Computed values

amorphous InGaO_x (In/Ga = 1/5), Ga atom (with a share of the trapped electrons; neighbours O at 1.91, 1.94, 2.09 and 2.25 Å; nearest metal Ga at 2.65 Å; 1.48 Å from the defect) at an O vacancy (charge 0; the missing O was bonded to 3 Ga; nearest metals Ga at 1.5 Å, Ga at 1.6 Å, Ga at 2.1 Å, Ga at 3.3 Å and Ga at 3.4 Å) / r2SCAN meta-GGA (remark: not checked against measurements; a learned potential made the glass; with the core hole its sign may differ) / initial-state Ga 1s binding energy relative to the average for gallium in the defect-free film: 0.46 eV / initial-state gallium 1s core-electron binding energy minus that of the same atom without the defect: 0.08 eV
amorphous In-Ga-Zn oxide (In:Ga:Zn = 2:3:1), Ga atom (neighbours O at 1.81, 1.83, 1.83 and 1.84 Å; nearest metal In at 2.94 Å; 3.94 Å from the defect) at an O vacancy (charge +2; the missing O was bonded to 1 In and 2 Ga; nearest metals Ga at 2.2 Å, In at 2.2 Å, Ga at 2.8 Å, Zn at 3.0 Å and In at 3.1 Å) / r2SCAN meta-GGA (remark: not checked against measurements; a learned potential made the glass; without the cell's charged background, about 0.2 eV higher per unit of positive charge; with the core hole its sign may differ) / initial-state Ga 1s binding energy relative to the average for gallium in the defect-free film: -0.22 eV / initial-state gallium 1s core-electron binding energy minus that of the same atom without the defect: -0.43 eV